Computed values

HfGeO4 in I41/a by DD-r2SCANH with spin-orbit coupling => DD-r²SCANH E_g(min. direct) − E_g(fundamental) 0.18 eV
Zr3Ga in #82 by r2SCAN (remark: the magnetic order is undecided) => min(E_non-FM) − E_FM 2 meV per magnetic atom
ScMgIr2 in #225 by r2SCAN => volume 16 A^3/atom
Li3Ge in #166 by r2SCAN => solar absorptance α_s (flat surface) 50 %, −ε_1/ε_2 at 555 nm 0.00, spectral reflectance at 555 nm 29 %, daylight transmittance at a film thickness of 10 nm 48 %, difference in reflectivity between polarization directions at a wavelength of 555 nm 34 points, principal plasma energy ratio ħω_p,mid/ħω_p,max 0.78
PdIBr in #14 by HSE06+D3 => computed band-gap energy 1.9 eV
Pb2Ru(CN)6 in #147 by r2SCAN, of the electrons alone => birefringence 0.088, refractive index 1.987
Li2CdSe2 in P-4m2 by r2SCAN+rVV10 => formation energy from the elements -1.1 eV/atom
blue gold (AuIn2) by PBEsol => line resistivity at 8 nm linewidth and 300 K (square cross-section) 19.0 micro-ohm cm
Na5SnSb4 in #83 by PBE => magnetic moment 0.0 Bohr magnetons per atom
Hf4C3Cl2 in #164 by r2SCAN+rVV10, for the best-conducting or the mean polarisation => E_pl of the lowest plasmon mode (best-conducting or average polarization) 21.84 eV
BaPd2In2 in #129 by PBEsol => magnetic moment 0.0 Bohr magnetons per atom
PbTa2S4 in #166 by r2SCAN, from the Fermi surface => mean free-carrier plasma frequency ω_pl 4.09 eV